With PBE0-D3(BJ)//ωB97X-D3(BJ), we obtain for the electron-induced dipolar dissociation of gaseous SiHBr₂I into H⁻ and SiBr₂I⁺ (remark: not checked against measurements) a thermochemical onset at 0 K of 10.40 eV.

Calculations on the gas-phase dissociative electron attachment e⁻ + RuCpCl → RuCp + Cl⁻ with ωB97M-V//ωB97X-D3(BJ) (remark: not checked against measurements) yield a thermochemical onset at 0 K of 1.26 eV.

With CCSD(T)//ωB97X-D3(BJ), we obtain for the gas-phase dissociative ionization e⁻ + Ru(chd) → Ru⁺ + chd + 2 e⁻ (chd: 1,3-cyclohexadiene) (remark: not checked against measurements; a large triples correction; an atom's spin-orbit lowering may be too small) a thermochemical onset at 0 K of 9.73 eV.

With CCSD(T)//ωB97X-D3(BJ), we obtain for the electron-induced fragmentation of gas-phase GaO into O⁺, a neutral gallium atom and 2 outgoing electrons (remark: not checked against measurements) a thermochemical onset at 0 K of 17.64 eV.

Calculations on the gas-phase dissociative ionization e⁻ + AlCl2(dmae) → AlCl(dmae) + Cl⁺ + 2 e⁻ (dmae: 2-dimethylaminoethoxo) with B2GP-PLYP-D3(BJ)//ωB97X-D3(BJ) (remark: not checked against measurements) yield a thermochemical onset at 0 K of 18.27 eV.

Calculations on the gas-phase dissociative ionization e⁻ + InMe2(AsH3) → InMe(AsH3) + CH3⁺ + 2 e⁻ with PBE0-D3(BJ)//ωB97X-D3(BJ) (remark: not checked against measurements) yield a thermochemical onset at 0 K of 11.17 eV.

Calculations on the gas-phase dissociative ionization e⁻ + WOCl4(PMe3) → WCl4(PMe3) + O⁺ + 2 e⁻ with PBE0-D3(BJ)//ωB97X-D3(BJ) (remark: not checked against measurements) yield a thermochemical onset at 0 K of 19.18 eV.

With r2SCAN-D4//ωB97X-D3(BJ), we obtain for the gas-phase dissociative electron attachment e⁻ + CH3CO → CMe + O⁻ (parent molecule: acetyl radical) (remark: not checked against measurements) a thermochemical onset at 0 K of 6.45 eV.

With r2SCAN-D4//ωB97X-D3(BJ), we obtain for the electron-induced dipolar dissociation of gaseous AlH₂(NH₂) into H⁻ and AlH(NH₂)⁺ (remark: not checked against measurements) a thermochemical onset at 0 K of 9.81 eV.

Calculations on the gas-phase ion-pair formation e⁻ + PH2(OEt) → PH2⁻ + OEt⁺ (rearranged) + e⁻ with ωB97M-V//ωB97X-D3(BJ) (remark: not checked against measurements) yield a thermochemical onset at 0 K of 8.42 eV.

With r2SCAN-D4//ωB97X-D3(BJ), we obtain for the gas-phase dissociative electron attachment e⁻ + TiCl4(SMe2) → TiCl4⁻ + Me2S (remark: not checked against measurements) a thermochemical onset at 0 K of -1.93 eV.

Calculations on the gas-phase dissociative electron attachment e⁻ + C2H5 → CH3CH + H⁻ (parent molecule: ethyl radical) with ωB97M-V//ωB97X-D3(BJ) (remark: not checked against measurements; a ground state's spin is unsure) yield a thermochemical onset at 0 K of 3.83 eV.

With r2SCAN-D4//ωB97X-D3(BJ), we obtain for the gas-phase dissociative ionization e⁻ + CF3OCF3 → CF3O⁺ (much stretched) + CF3 + 2 e⁻ (parent molecule: bis(trifluoromethyl) ether) (remark: DFT may falsely share the charge between the ion's pieces) a thermochemical onset at 0 K of 16.95 eV.

With ωB97M-V//ωB97X-D3(BJ), we obtain for the gas-phase dissociative electron attachment e⁻ + Si(OMe)3(OPh) → Si(OMe)2(OPh)⁻ + OCH3 (remark: not checked against measurements) a thermochemical onset at 0 K of 3.40 eV.

With ωB97M-V//ωB97X-D3(BJ), we obtain for the gas-phase dissociative electron attachment e⁻ + AlH2(iPr) → AlH2 + iPr⁻ (remark: not checked against measurements) a thermochemical onset at 0 K of 3.38 eV.

Calculations on gas-phase negative ion formation via e⁻ + YH₂ → YH + H⁻ with PBE0-D3(BJ)//ωB97X-D3(BJ) (remark: not checked against measurements) yield a thermochemical onset at 0 K of 2.13 eV.

With B2GP-PLYP-D3(BJ)//ωB97X-D3(BJ), we obtain for the electron-induced dipolar dissociation of gaseous SiF₂Cl₂ into Cl⁻ and SiF₂Cl⁺ (remark: not checked against measurements) a thermochemical onset at 0 K of 9.87 eV.

With PBE0-D3(BJ)//ωB97X-D3(BJ), we obtain for the electron-induced dipolar dissociation of gaseous CHFBrI into Br⁻ and CHFI⁺ (remark: not checked against measurements) a thermochemical onset at 0 K of 7.61 eV.

With CCSD(T)//ωB97X-D3(BJ), we obtain for the gas-phase dissociative ionization e⁻ + InO(OH) → In(OH)⁺ + O + 2 e⁻ (remark: not checked against measurements) a thermochemical onset at 0 K of 11.56 eV.

Calculations on the gas-phase dissociative electron attachment e⁻ + NbCl3 → NbCl2 + Cl⁻ with r2SCAN-D4//ωB97X-D3(BJ) (remark: not checked against measurements) yield a thermochemical onset at 0 K of 0.82 eV.

Calculations on the electron-induced dipolar dissociation of gaseous TaOF into F⁻ and TaO⁺ with r2SCAN-D4//ωB97X-D3(BJ) (remark: not checked against measurements) yield a thermochemical onset at 0 K of 10.64 eV.

With PBE0-D3(BJ)//ωB97X-D3(BJ), we obtain for the gas-phase dissociative electron attachment e⁻ + Al(Me-amd) → Al⁻ + Me-amd (Me-amd: N,N'-dimethylacetamidinato) (remark: not checked against measurements) a thermochemical onset at 0 K of 3.73 eV.

Calculations on the dissociative attachment process e + POCl → Cl + PO⁻ in the gas phase with r2SCAN-D4//ωB97X-D3(BJ) (remark: not checked against measurements) yield a thermochemical onset at 0 K of 2.53 eV.

With B2GP-PLYP-D3(BJ)//ωB97X-D3(BJ), we obtain for the gas-phase ion-pair formation e⁻ + Fe(C4H6)(CO)2 → Fe(CO)2⁻ + 1,3-C4H6⁺ + e⁻ (ligand: butadiene) (remark: not checked against measurements; a ground state's spin is unsure; spin-contaminated) a thermochemical onset at 0 K of 10.15 eV.

With PBE0-D3(BJ)//ωB97X-D3(BJ), we obtain for the gas-phase dissociative ionization e⁻ + ZnEtPh → ZnPh + C2H5⁺ + 2 e⁻ (remark: not checked against measurements) a thermochemical onset at 0 K of 10.90 eV.

With ωB97M-V//ωB97X-D3(BJ), we obtain for RhCl(CO)⁻ formation through loss of neutral CO in DEA to gaseous RhCl(CO)₂ (remark: not checked against measurements) a thermochemical onset at 0 K of -1.09 eV.

Calculations on the dissociative attachment process e + CHClBr → H + CClBr⁻ in the gas phase with r2SCAN-D4//ωB97X-D3(BJ) (remark: not checked against measurements) yield a thermochemical onset at 0 K of 1.84 eV.

Calculations on the gas-phase dissociative electron attachment e⁻ + WCl5(OEt) → WCl4(OEt) + Cl⁻ with B2GP-PLYP-D3(BJ)//ωB97X-D3(BJ) (remark: not checked against measurements) yield a thermochemical onset at 0 K of -0.99 eV.

Calculations on electron-impact ion-pair formation from gas-phase SnH₂(OH₂) producing SnH₂⁻ and H₂O⁺ with ωB97M-V//ωB97X-D3(BJ) (remark: not checked against measurements) yield a thermochemical onset at 0 K of 11.82 eV.

Calculations on dissociative electron attachment to gas-phase AlF yielding F⁻ and Al with ωB97M-V//ωB97X-D3(BJ) (remark: not checked against measurements) yield a thermochemical onset at 0 K of 3.68 eV.

Calculations on the gas-phase dissociative ionization e⁻ + GeMe3(SiH3) → GeMe3⁺ + SiH3 + 2 e⁻ with ωB97M-V//ωB97X-D3(BJ) (remark: not checked against measurements) yield a thermochemical onset at 0 K of 9.39 eV.

With r2SCAN-D4//ωB97X-D3(BJ), we obtain for the electron-induced dipolar dissociation of gaseous WSF into S⁻ and WF⁺ (remark: not checked against measurements) a thermochemical onset at 0 K of 11.75 eV.